Task: estimate the r2SCAN meta-GGA result for In solute atom at the [0001]-tilt Σ7 (21-30) symmetric GB in hexagonal close-packed Ru (substitutional at a Ru site 1.1 Å from the GB plane, one solute per 0.61 nm²) (remark: this method missed its lab check).
Answer: segregation energy from a substitutional site in bulk Ru (negative if bound) -0.93 eV